At the r2SCAN level, an O atom (bonded to 2 In and 1 Zn; 3.59 Å from the defect) at an O vacancy holding one H (charge -1; as H on metal; the missing O was bonded to 1 In, 1 Ga and 1 Zn; nearest metals Zn at 1.6 Å, Ga at 2.0 Å, In at 2.5 Å, Ga at 3.2 Å and Zn at 3.7 Å) in underdense amorphous InGaZnO₄ of density 4.75 g/cm³ (remark: not checked against measurements; a learned potential made the glass; metals trap two of the electrons, and in HSE06 such forms are almost never as stable as charge +1; without the cell's charged background, about 0.2 eV higher per unit of positive charge; with the core hole its sign may differ) shows an initial-state O 1s binding-energy shift (relative to its element's mean in the defect-free film) of -0.55 eV and an initial-state O 1s binding-energy shift (relative to the same atom without the defect) of -0.13 eV.